Within DFT-PBE, InGaNAs (Pmc21) (remark: doubtful: it includes the strain energy of another functional's geometry) is found to have a ΔE_mix vs. Pmc21 In2NAs and Pmc21 Ga2NAs of 63.09 meV/atom.